DFT results

According to PBEsol, NiSi3P4 in I-42m (+2% biaxial strain in the (001) plane) has a strain energy per atom of 7.049 meV atom⁻¹ and an average in-plane normal stress (+ tensile, − compressive) of 3.235 GPa.
At the PET-OMat-S (machine-learned potential) level, KZnAs in P63/mmc (+1% uniaxial strain along [0001]) shows a strain energy per atom of 0.330 meV atom⁻¹ and a uniaxial stress (tension positive) of 0.366 GPa.
At the PET-OMAD-S (machine-learned potential) level, cubic BAs in F-43m (+2.25% biaxial strain in the (001) plane, other dimensions held) shows a strain energy per atom of 13.17 meV atom⁻¹ and an average in-plane normal stress (+ tensile, − compressive) of 6.562 GPa.
According to PET-MAD-S 1.6 (machine-learned potential), InBPSb in R3m (-1.5% biaxial strain in the (0001) plane) has a strain energy per atom of 5.786 meV atom⁻¹ and an average in-plane normal stress (+ tensile, − compressive) of -2.823 GPa.
At the r²SCAN level, AlBPSb in P3m1 (+2.4% uniaxial strain along [0001], other dimensions held) shows a strain energy per atom of 7.759 meV atom⁻¹ and a uniaxial stress (tension positive) of 5.197 GPa.
At the r2SCAN+SOC level, hexagonal LaAuGe in P63mc (+0.75% isotropic strain within the (0001) plane) shows a strain energy per atom of 1.241 meV atom⁻¹ and an average in-plane normal stress (+ tensile, − compressive) of 1.222 GPa.
At the PET-MAD-S 1.6 (machine-learned potential) level, tetragonal rubidium azide in P4/mmm (+1.5% isotropic strain within the (100) plane) shows a strain energy per atom of 1.603 meV atom⁻¹ and an average in-plane normal stress (+ tensile, − compressive) of 0.819 GPa.
According to r²SCAN, tetragonal potassium tetrabromoplatinate(II) in P4/mmm (-2% isotropic strain within the (001) plane) has a strain energy per atom of 3.030 meV atom⁻¹ and an average in-plane normal stress (+ tensile, − compressive) of -0.707 GPa.
At the PBE level, trigonal ScInN2 in P3m1 (-3% isotropic strain within the (0001) plane) shows a strain energy per atom of 20.26 meV atom⁻¹ and an average in-plane normal stress (+ tensile, − compressive) of -7.238 GPa.
At the GFN1-xTB (tight binding) level, beta-Sn in I41/amd (+1.5% biaxial strain in the (001) plane) shows a strain energy per atom of 8.176 meV atom⁻¹ and an average in-plane normal stress (+ tensile, − compressive) of 3.591 GPa.
At the GFN1-xTB (tight binding) level, BN in P-6m2 (+3% biaxial strain in the (0001) plane) shows a strain energy per atom of 51.20 meV atom⁻¹ and an average in-plane normal stress (+ tensile, − compressive) of 27.64 GPa.
According to CHGNet 0.3.0 (machine-learned potential), fluorite-type AuGa2 (-1.5% axial strain in the [001] direction) has a strain energy per atom of 0.113 meV atom⁻¹ and a uniaxial stress (tension positive) of -0.151 GPa.
According to GFN1-xTB (tight binding), orthorhombic SiGe in Pmma (-1% isotropic strain within the (001) plane) has a strain energy per atom of 1.748 meV atom⁻¹ and an average in-plane normal stress (+ tensile, − compressive) of -1.216 GPa.
According to PET-OMat-S (machine-learned potential), tetragonal GaAlN2 in P4/mmm (-3% strain along the [001] axis, no transverse cell relaxation) has a strain energy per atom of 9.808 meV atom⁻¹ and a uniaxial stress (tension positive) of -12.50 GPa.
At the r²SCAN level, hexagonal SiSn in P-6m2 (+2.25% biaxial strain parallel to (0001), zero out-of-plane strain) shows a strain energy per atom of 13.29 meV atom⁻¹ and an average in-plane normal stress (+ tensile, − compressive) of 3.325 GPa.
According to PBEsol+D3, calcium carbide-I (-1.5% axial strain in the [110] direction) has a strain energy per atom of 1.238 meV atom⁻¹ and a uniaxial stress (tension positive) of -1.796 GPa.
At the SevenNet-l3i5 (machine-learned potential) level, rhombohedral RbYS2 in R-3m (-0.8% isotropic strain within the (0001) plane) shows a strain energy per atom of 0.962 meV atom⁻¹ and an average in-plane normal stress (+ tensile, − compressive) of -0.699 GPa.
At the GFN1-xTB (tight binding) level, 3C-SiC in F-43m (+1% uniaxial strain along [001]) shows a strain energy per atom of 0.864 meV atom⁻¹ and a uniaxial stress (tension positive) of 2.465 GPa.
According to PET-OMAD-S (machine-learned potential), perovskite potassium magnesium fluoride (+2.4% isotropic strain within the (001) plane) has a strain energy per atom of 6.527 meV atom⁻¹ and an average in-plane normal stress (+ tensile, − compressive) of 3.260 GPa.
At the PET-OMAD-S (machine-learned potential) level, gallium phosphide (+0.8% isotropic strain within the (001) plane) shows a strain energy per atom of 0.888 meV atom⁻¹ and an average in-plane normal stress (+ tensile, − compressive) of 0.911 GPa.
According to MACE-MPA-0 (machine-learned potential), rutile SnO2 in P42/mnm (-0.5% biaxial strain in the (001) plane) has a strain energy per atom of 0.513 meV atom⁻¹ and an average in-plane normal stress (+ tensile, − compressive) of -1.326 GPa.
At the EAM (force field) level, purple plague (AuAl2) (-0.8% isotropic strain within the (110) plane) shows a strain energy per atom of -2.246 meV atom⁻¹ and an average in-plane normal stress (+ tensile, − compressive) of 1.726 GPa.
At the GFN1-xTB (tight binding) level, rutile-type ruthenium(IV) oxide (+3% biaxial strain parallel to (001), zero out-of-plane strain) shows a strain energy per atom of 22.01 meV atom⁻¹ and an average in-plane normal stress (+ tensile, − compressive) of 9.830 GPa.
According to PET-OMat-S+D3(BJ) (machine-learned potential), B1 barium telluride (+2% biaxial strain parallel to (110), zero out-of-plane strain) has a strain energy per atom of 7.332 meV atom⁻¹ and an average in-plane normal stress (+ tensile, − compressive) of 1.312 GPa.
At the PBEsol level, B2 IrAl in Pm-3m (-0.5% biaxial strain in the (001) plane) shows a strain energy per atom of 0.768 meV atom⁻¹ and an average in-plane normal stress (+ tensile, − compressive) of -1.712 GPa.
According to GFN1-xTB (tight binding), indium phosphide (+2% biaxial strain parallel to (110), zero out-of-plane strain) has a strain energy per atom of 9.787 meV atom⁻¹ and an average in-plane normal stress (+ tensile, − compressive) of 2.814 GPa.
According to PET-OMAD-S (machine-learned potential), tetragonal InAl2P2As in I-4m2 (+1.5% isotropic strain within the (001) plane) has a strain energy per atom of 3.085 meV atom⁻¹ and an average in-plane normal stress (+ tensile, − compressive) of 1.436 GPa.
At the r²SCAN level, zinc telluride (-0.8% isotropic strain within the (001) plane) shows a strain energy per atom of 0.742 meV atom⁻¹ and an average in-plane normal stress (+ tensile, − compressive) of -0.554 GPa.
At the PBE level, trigonal AlB2N2P in P3m1 (-1.5% isotropic strain within the (0001) plane) shows a strain energy per atom of 5.916 meV atom⁻¹ and an average in-plane normal stress (+ tensile, − compressive) of -6.864 GPa.
According to TPSS, magnesium aluminate spinel (-1.5% isotropic strain within the (001) plane) has a strain energy per atom of 3.631 meV atom⁻¹ and an average in-plane normal stress (+ tensile, − compressive) of -3.895 GPa.
According to PET-MAD-S 1.6 (machine-learned potential), Ruddlesden-Popper Sr2TiO4 in I4/mmm (-1% biaxial strain in the (001) plane) has a strain energy per atom of 2.402 meV atom⁻¹ and an average in-plane normal stress (+ tensile, − compressive) of -2.896 GPa.
At the GFN1-xTB (tight binding) level, B3N2As in I-4m2 (-3% uniaxial strain along [100], other dimensions held) shows a strain energy per atom of 14.91 meV atom⁻¹ and a uniaxial stress (tension positive) of -20.00 GPa.